{"compound": "a-Hf0.74Y0.15Si0.11OxNy (N/(N+O) = 0.2)", "method": "r²SCAN+rVV10", "remark": "a learned potential made the glass; this method failed its lab check; its conductivities tend to be low", "κ_AF at 300 K [W/mK]": 0.767, "thermal diffusivity a (T = 300 K) [mm²/s]": 0.317}
{"compound": "amorphous Ge20Se59Te21", "method": "r²SCAN+rVV10", "remark": "a learned potential made the glass; this method failed its lab check; its conductivities tend to be low", "κ_AF at 300 K [W/mK]": 0.131, "thermal diffusivity a (T = 300 K) [mm²/s]": 0.106}
{"compound": "a-La0.53Zr0.4Te0.07O1.735", "method": "r²SCAN+rVV10", "remark": "a learned potential made the glass; this method failed its lab check; its conductivities tend to be low", "κ_AF at 300 K [W/mK]": 0.743, "thermal diffusivity a (T = 300 K) [mm²/s]": 0.340}
{"compound": "a-(SiO2)0.634(SrO)0.366", "method": "r²SCAN+rVV10", "remark": "a learned potential made the glass; this method failed its lab check; its conductivities tend to be low", "κ_AF at 300 K [W/mK]": 0.612, "thermal diffusivity a (T = 300 K) [mm²/s]": 0.327}
{"compound": "a-Ti0.51Ba0.49O1.51", "method": "r²SCAN+rVV10", "remark": "a learned potential made the glass; this method failed its lab check; its conductivities tend to be low", "κ_AF at 300 K [W/mK]": 0.543, "thermal diffusivity a (T = 300 K) [mm²/s]": 0.274}
{"compound": "amorphous Zr55Ti25Hf20 oxide", "method": "r²SCAN+rVV10", "remark": "a learned potential made the glass; this method failed its lab check; its conductivities tend to be low", "κ_AF at 300 K [W/mK]": 1.01, "thermal diffusivity a (T = 300 K) [mm²/s]": 0.391}
{"compound": "a-Zn0.66Si0.22Ga0.12O1.28", "method": "r²SCAN+rVV10", "remark": "a learned potential made the glass; this method failed its lab check; its conductivities tend to be low", "κ_AF at 300 K [W/mK]": 0.683, "thermal diffusivity a (T = 300 K) [mm²/s]": 0.277}
{"compound": "amorphous Si oxynitride with 75% N", "method": "r²SCAN+rVV10", "remark": "a learned potential made the glass; this method failed its lab check; its conductivities tend to be low", "κ_AF at 300 K [W/mK]": 1.30, "thermal diffusivity a (T = 300 K) [mm²/s]": 0.648}